r2SCAN+rVV10 predicts that the reaction NH3(g) → NH2* + H* (dissociative adsorption; NH2 goes to the In adatom and H to the N rest atom) at an adatom and the nearest rest atom (bare In and bare N) on bare InN(0001̄)-2×2 surface with In adatoms (1.30 nm² supercell) has a product-state bond length of the newly formed N–In bond of 2.06 Å and a product-state bond length of the newly formed H–N bond of 1.02 Å.